r²SCAN predicts that YPd₄In₃ in P4/mmm has a formation energy per atom of -0.70 eV atom⁻¹. r²SCAN predicts that SrCaTiO₄ in I4mm has a formation energy per atom of -3.33 eV atom⁻¹. r²SCAN predicts that SrNiZrS3 in Cmcm has a formation energy per atom of -1.74 eV atom⁻¹. r²SCAN predicts that YSc₂AgO in P4/mmm has a formation energy per atom of -1.38 eV atom⁻¹. r²SCAN predicts that AcGaRuO₆ in P-31c has a formation energy per atom of -2.05 eV atom⁻¹. r²SCAN+rVV10 predicts that Au₂GaBr₆ in C2/c has a formation energy per atom of -0.39 eV atom⁻¹. r²SCAN predicts that LaSc4Ga5 in P4/mmm has a formation energy per atom of -0.62 eV atom⁻¹. r²SCAN+rVV10 predicts that Ba2(CN2)Cl2 in C2/m has a formation energy per atom of -1.88 eV atom⁻¹. r²SCAN gives Ti3Nb in Amm2 a formation energy per atom of 0.07 eV atom⁻¹. r²SCAN gives MnRh5Ga4 in P4/mmm a formation energy per atom of -0.71 eV atom⁻¹. r²SCAN predicts that CaCu2Al2 in I4/mmm has a formation energy per atom of -0.22 eV atom⁻¹. r²SCAN predicts that SrRuVO₆ in P3 has a formation energy per atom of -2.19 eV atom⁻¹. r²SCAN gives LaMgCd₂ in Fm-3m a formation energy per atom of -0.38 eV atom⁻¹. r²SCAN predicts that FeNiRh in Imm2 has a formation energy per atom of -0.07 eV atom⁻¹. r²SCAN+U gives CaMnP2O7 in P21/c a formation energy per atom of -2.78 eV atom⁻¹. r²SCAN gives SrCaGa2Al2 in P-3m1 a formation energy per atom of -0.45 eV atom⁻¹. r²SCAN gives Sr₈AgIn₂ in C2/m a formation energy per atom of -0.27 eV atom⁻¹. r²SCAN gives LaAgSi2 in P21/m a formation energy per atom of -0.50 eV atom⁻¹. r²SCAN gives CdO in P6₃mc a formation energy per atom of -1.17 eV atom⁻¹. Measurements on CdO (cubic, Fm-3m) find a formation enthalpy of -258.4 kJ/mol (298 K). r²SCAN gives Rb₂EuF₆ in P-3m1 a formation energy per atom of -3.11 eV atom⁻¹. r²SCAN gives Ti4Pd3Al2 in C2/m a formation energy per atom of -0.60 eV atom⁻¹. r²SCAN predicts that Pd₅HgS in P4/mmm has a formation energy per atom of -0.24 eV atom⁻¹. r²SCAN predicts that BaCuHg2F8 in P-1 has a formation energy per atom of -2.27 eV atom⁻¹. r²SCAN predicts that CaPd₅Ga₂ in Immm has a formation energy per atom of -0.66 eV atom⁻¹. r²SCAN gives ScCoGa in C2/m a formation energy per atom of -0.46 eV atom⁻¹. r²SCAN gives CaRh₃Ge₂ in P6/mmm a formation energy per atom of -0.76 eV atom⁻¹. r²SCAN gives Ca2Ni3PdSb4 in P-4m2 a formation energy per atom of -0.59 eV atom⁻¹. r²SCAN+rVV10 gives TaWSe₄ in P-6m2 a formation energy per atom of -0.76 eV atom⁻¹. r²SCAN gives Ag2AuF6 in P21/c a formation energy per atom of -1.24 eV atom⁻¹. r²SCAN gives Ba₂RhIr₃O₁₂ in C2 a formation energy per atom of -1.37 eV atom⁻¹. r²SCAN predicts that SrMg₉In₃ in C2/m has a formation energy per atom of -0.15 eV atom⁻¹. r²SCAN+U predicts that Na2MgMnO4 in P2/m has a formation energy per atom of -2.21 eV atom⁻¹.